DFT results

Compound  Space group  Functional  Remark  Result
P2O3  P21/c  r2SCAN+rVV10  -  compression modulus 19 GPa
Sr$_{2}$NiZn$_{2}$As$_{3}$  P6$_{3}$/mmc  DFT (r2SCAN)  the magnetic order is undecided  magnetic moment per atom 0.03 μ_B/atom
NbV$_{2}$Si  P4$_{2}$/mmc  DFT (r2SCAN)  -  crystallographic density D$_{x}$ 6.53 g/cm³; energy above the convex hull of competing phases 146 meV atom⁻¹; E$_{coh}$ 5.51 eV atom⁻¹; N(E$_{F}$) 1.04 per eV per atom
SrLaFe9Pt3InSb36  P3  DFT (r2SCAN)  -  magnetic moment per atom 0.00 μ_B/atom